AlSb in F-43m, Bi on Al's site
functional: DFT-HSE06
r_min(Bi–Sb), charge state q = +2: 2.88 Å
off-centre displacement of the Bi atom at charge +2: 0.11 Å
r_min(Bi–Sb), charge state q = +1: 2.93 Å
off-centre displacement of the Bi atom at charge +1: 0.04 Å